Computed values

Task: estimate the r²SCAN result for the (11-20) face of RbCd4As3 (space group R-3m) (8.9 Å film).
Answer: calculated smallest direct gap 0.418 eV